1. RhZn7 [Fm-3m], Pt substituting for Rh, 1 in 4: LDA substitution energy -0.03 eV
2. CuAu-ordered CuInS2, Ir_In defect, 1 out of 8: optB88-vdW (remark: doubtful: it includes the strain energy of another functional's geometry) substitution energy 2.73 eV
3. hexagonal YInO3 [No. 185], Ni_In defect, 1 out of 6: HSE06 (remark: doubtful: it includes the strain energy of another functional's geometry) substitution energy 2.22 eV
4. Ge3Si [Pmma], Al substituting for Ge (site 3 of 3), 1 in 24: PBEsol substitution energy 0.57 eV
5. BaCu2Al3 [No. 191], Li_Cu defect, 1 out of 12: PBEsol substitution energy 0.06 eV
6. A15 Mo3Si [Pm-3n], V substituting for Si, 1 in 8: PBEsol substitution energy 1.72 eV
7. 1T-TiSe2 [P-3m1], Mg substituting for Ti, 1 in 9: r2SCAN+D3(BJ) substitution energy 2.11 eV
8. Pt3Al [I4/mcm], Pb substituting for Al, 1 in 8: PET-OMat-S (machine-learned potential) substitution energy 2.75 eV
9. cubic CsMnCl3, Sr_Mn defect, 1 out of 8: r2SCAN+rVV10 substitution energy -3.00 eV
10. MoAl4 [Cm], Zn substituting for Al (site 1 of 7), 1 in 24: SevenNet-l3i5 (machine-learned potential) substitution energy 0.57 eV
11. BaPdGeSi2 [I4mm], In substituting for Ge, 1 in 5: PET-OMat-S (machine-learned potential) substitution energy 0.28 eV
12. YbCdGe [P31m], In substituting for Cd, 1 in 9: r2SCAN substitution energy 0.35 eV
13. 1T-VSe2, S_Se defect, 1 out of 18: LDA (remark: doubtful: it includes the strain energy of another functional's geometry) substitution energy -0.51 eV
14. cubic InN, W_In defect, 1 out of 27: AM05 (remark: doubtful: it includes the strain energy of another functional's geometry) substitution energy 0.41 eV
15. InGaO3 II, Rh_In defect, 1 out of 6: LDA (remark: doubtful: it includes the strain energy of another functional's geometry) substitution energy 2.44 eV
16. CV2 [No. 164], Cl_C defect, 1 out of 9: r2SCAN (remark: doubtful) substitution energy 3.00 eV